Computed values

* polar orthorhombic (Pca2_1) ZrO2, La on 12.5% of cation sites, Ti on 6.25% of cation sites, compensating O vacancies on 3.12% of O sites, unstressed, one Zr26La4Ti2O62 special quasi-random structure, single-domain, long axis labelled 1, positive 3 along the polarization relative to the fluorite parent phase: r²SCAN (remark: not checked against measurements; the polar phase is strongly distorted) elastic constant C44 41 GPa, elastic constant C55 48 GPa, elastic constant C66 62 GPa
* La-doped polar orthorhombic Hf0.5Zr0.5O2 (Pca2₁) with La on 6.25% of cation sites and charge-compensating vacancies on 1.56% of O sites, ε_biax = 0%, (111) film, one Hf15Zr15La2O63 SQS, monodomain, axes: 1 long, 3 along P (P = 0 in fluorite): r²SCAN (remark: not checked against measurements) elastic constant C44 85 GPa, elastic constant C55 74 GPa, elastic constant C66 108 GPa
* orthorhombic Pca2₁ HfO2, (001)-oriented film, ε = 0% (biaxial), monodomain, x1 along the long cell axis, x3 along P referenced to fluorite: r2SCAN+rVV10 (remark: not checked against measurements) elastic constant C44 99 GPa, elastic constant C55 100 GPa, elastic constant C66 143 GPa
* polar orthorhombic (Pca21) ZrO2 with Ba on 6.25% of the cation sites and compensating vacancies on 3.12% of the O sites, (111) film at 0% biaxial strain, one quasi-random Zr30Ba2O62 cell, single domain, axis 1 the long one and 3 along the polarization as counted from fluorite: r²SCAN (remark: not checked against measurements) elastic constant C44 80 GPa, elastic constant C55 68 GPa, elastic constant C66 91 GPa
* Gd- and Nb-codoped o-ZrO2 (Pca2₁), Gd at 6.25% and Nb at 6.25% of the cation sublattice, unstressed, one Zr28Gd2Nb2O64 special quasi-random structure, single-domain, long axis labelled 1, positive 3 along the polarization relative to the fluorite parent phase: r2SCAN+rVV10 (remark: not checked against measurements) elastic constant C44 84 GPa, elastic constant C55 84 GPa, elastic constant C66 120 GPa
* polar orthorhombic (Pca21) ZrO2 with La on 6.25% of the cation sites and Nb on 6.25% of the cation sites, stress-free, one quasi-random Zr28La2Nb2O64 cell, single domain, axis 1 the long one and 3 along the polarization as counted from fluorite: r2SCAN+rVV10 (remark: not checked against measurements) elastic constant C44 82 GPa, elastic constant C55 79 GPa, elastic constant C66 114 GPa
* tin-doped HfO2 in the polar Pca2_1 phase, Sn on 6.25% of cation sites, unstressed, one Hf30Sn2O64 special quasi-random structure, single-domain, long axis labelled 1, positive 3 along the polarization relative to the fluorite parent phase: LDA (remark: not checked against measurements) elastic constant C44 96 GPa, elastic constant C55 97 GPa, elastic constant C66 141 GPa
* silicon-doped Hf0.5Zr0.5O2 in the polar Pca2_1 phase, Si on 6.25% of cation sites, ε_biax = -1%, (111) film, one Hf15Zr15Si2O64 SQS, monodomain, axes: 1 long, 3 along P (P = 0 in fluorite): r²SCAN (remark: not checked against measurements) elastic constant C44 83 GPa, elastic constant C55 37 GPa, elastic constant C66 97 GPa